First-principles data

We ran r2SCAN on an O atom (bonded to 3 In and 1 Ga; 3.36 Å from the defect) at an O vacancy holding one H (charge +1; as H on metal; the missing O was bonded to 3 In and 1 Ga; nearest metals Ga at 1.9 Å, In at 2.5 Å, In at 2.5 Å, In at 2.6 Å and Ga at 3.3 Å) in low-density amorphous InGaZnO₄ (5.53 g/cm³) (remark: not checked against measurements; a learned potential made the glass; without the cell's charged background, about 0.2 eV higher per unit of positive charge; with the core hole its sign may differ) and found that its O 1s binding energy shift without final-state effects, relative to the O average in the defect-free film is 0.11 eV and its initial-state contribution to the O 1s binding energy shift, referenced to the same atom with no defect present is 0.15 eV.